Calculated properties

HSE06 ΔSCF on r²SCAN geometries gives an In atom (neighbours O at 2.10, 2.14, 2.17, 2.19, 2.25 and 2.33 Å; nearest metal Zn at 3.00 Å) in low-density amorphous InGaZnO4 (5.24 g/cm³) (defect-free, quenched sample 2) (remark: not checked against measurements; a learned potential made the glass) a ΔE_B(In 3d) with respect to the pristine-film In average of -0.07 eV.

HSE06-D3//r²SCAN+rVV10 predicts that AsH3 adsorbed on clean Ge(100)-(2×2), primitive cell, buckled dimers (coverage 0.78 per nm², reacted: split into AsH2 (on Ge) and H (on Ge), 1 As-H bond opened) (remark: the same calculation in r2SCAN+rVV10 missed its lab check; other products may be lower) has an adsorption energy with surface reaction, referenced to the gas-phase molecule (exothermic negative) of -1.62 eV.

HSE06 ΔSCF on r²SCAN+rVV10 geometries predicts that a Si atom (in F2Si; bonded to 2 F, and to N and Si of the surface) of reacted SiF2 (turned into F2H2NSi (with NH2 from the slab, on Si)) on β-Si3N4(0001) with 6.0 NH2 and 6.0 NH per nm² (coverage 0.67 per nm²) (remark: not checked against measurements; other products may be lower) has a Si 2p3/2 BE shift from Si with 2 bonded F neighbors in SiF2 vapor of -4.27 eV.

transition-state theory on r²SCAN+rVV10 predicts that the reaction O-Hf(NEtMe)3* + O3 → O-Hf(NEtMe)2(NMeCHMe-OOOH)* (oxidant's insertion; following O-H* + Hf(NEtMe)4 → O-Hf(NEtMe)3* + HNEtMe; the grafted Hf is bonded to two O of the surface) on monoclinic HfO2(-111) with hydroxyl coverages of 2.3 OH/nm² (terminal) and 2.3 OH/nm² (bridging) (1.31 nm² cell) (remark: not checked against measurements; a barrierless path may exist; a higher saddle may lie on the way; a lower path may exist; a spin crossing wasn't calculated; one determinant describes ozone poorly) has a lg(k/s⁻¹), intermediate → TS, at 100 °C of 1.9, a lg(k/s⁻¹), intermediate → TS, at 200 °C of 4.1, a lg(k/s⁻¹), intermediate → TS, at 300 °C of 5.5 and a lg(k/s⁻¹), intermediate → TS, at 400 °C of 6.5.

a collision-limit estimate on r²SCAN-D4//PBE0-D3(BJ) with Lindemann falloff gives the gas-phase reaction MoOF4 → MoF4 + O (remark: not checked against measurements) a log10 of the upper-bound rate coefficient in s⁻¹ (300 °C, 100 Pa N2 buffer gas) of -37.6.

LAK ΔSCF on r²SCAN geometries predicts that an O atom (neighbours Ga at 1.89 Å (which has 5 O), Zn at 1.97 Å (4 O), Zn at 2.08 Å (5 O), In at 2.18 Å (5 O)) in amorphous oxide with a metal composition of In:Ga:Zn = 1:1:2 (defect-free, quenched sample 4) (remark: not checked against measurements; a learned potential made the glass) has a ΔE_B(O 1s) with respect to the pristine-film O average of -0.62 eV.

ωB97M(2) with measured sublimation enthalpies predicts that MoO2Br2 (g) + 3 H2 (g) = Mo (s) + 2 HBr (g) + 2 H2O (g) (remark: the same calculation in ωB97M-V missed its lab check) has an enthalpy change of the reaction at 298 K of 0.00 eV.

B3LYP-D4/C-PCM gives the first intermediate in the aqueous cleavage of the B-O bond of B(OH)2-OSi(OH)3 (a cluster model of borosilicate glass) by HF with H3PO4 (3 further explicit waters, etchant at 1 mol/L, its parts already together, associative path; at this point: adduct) a B–O distance to the leaving group of 1.458 Å, a length of the new B-F bond of 1.446 Å and an angle subtended at the central atom by the added group and the leaving group of 109 °.

harmonic transition-state theory on rev-vdW-DF2 gives the reaction CH2C(CH)CH2* → CH2C(C)CH2* + H* on Al-terminated RuAl(100) (remark: this method missed its lab check on barriers; the barrier may be too low, as DFT didn't follow the whole path) a lg(k_fwd/s⁻¹) at 200 °C of 0.2, a lg(k_fwd/s⁻¹) at 300 °C of 2.5, a lg(k_fwd/s⁻¹) at 400 °C of 4.0 and a log10 k_b (s⁻¹ per site, unit coverages) at 300 °C of 6.0.

HSE06 on r²SCAN geometries gives an In atom (bonded to 6 O and 1 H; to 6 O without the defect; 2.17 Å from the defect) at interstitial H (charge -1; as H on metal; nearest metals In at 2.0 Å, Ga at 2.1 Å, In at 2.2 Å, Ga at 2.6 Å and Ga at 3.0 Å) in amorphous In-Ga-Zn oxide (In:Ga:Zn = 2:2:1) (remark: such values missed their lab check, which had only other elements; a learned potential made the glass; usually not the lowest form at this charge) a ¹¹⁵In C_Q of -293 MHz.

PBE0-D3(BJ)/SMD//B3LYP-D4 predicts that the aqueous cleavage of the Si-N bond of Si(NH2)3-NH2 (a cluster model of silicon nitride) by H2PO4⁻ (3 further explicit waters, etchant at 1 mol/L, associative path) (remark: this method missed its lab check) has a Gibbs energy change ΔG for forming the prereaction complex from the separated reactants at 25 °C of -1.9 kJ/mol, an activation free energy from the separated reactants to the first transition state (Si–O bond formation) at 25 °C of 28.1 kJ/mol, a ΔG(INT1, adduct) at 25 °C relative to separated reactants of -22.4 kJ/mol, a Gibbs free energy of the second intermediate (adduct) relative to the separated reactants at 25 °C of -22.9 kJ/mol, a ΔG of TS2 vs. separated reactants (Si–N cleavage, 25 °C) of -13.3 kJ/mol and a ΔG(separated reactants → product complex) at 25 °C of -90.1 kJ/mol.

r²SCAN gives silver diffusion via vacancies in Ti5Si3 (No. 193) (on Ti's site, paired with a vacancy of Ti) (remark: this method missed its lab check) a Q at fixed vacancy concentration of 2.57 eV.